cubic ordered Mg₀.₇₅Hg₀.₂₅Se (P-43m) by r2SCAN+rVV10 → Mg–Se nearest-neighbor distance 2.56 Å, Hg–Se nearest-neighbor distance 2.67 Å
triclinic Zn₇Ba₂F₁₈ (P-1) by r²SCAN → distance to the convex hull 0.0 meV per atom, cohesive energy (E_coh) 4.09 eV per atom, D_calc 5.23 g/cm3
rhombohedral In₂CaAs₂ (R-3m), n-type carriers by HSE06 + SOC → Seebeck coefficient at 600 K and a carrier concentration of 1e+18 cm⁻³ -317 μV/K, Seebeck coefficient at 600 K and a carrier concentration of 1e+19 cm⁻³ -196 μV/K, Seebeck coefficient at 600 K and a carrier concentration of 1e+20 cm⁻³ -113 μV/K
tetragonal CuSrSeF (P4/nmm) by r2SCAN + SOC → Seebeck coefficient along a at zero doping and T = 900 K -489 μV/K, undoped c-axis Seebeck coefficient at 900 K -1021 μV/K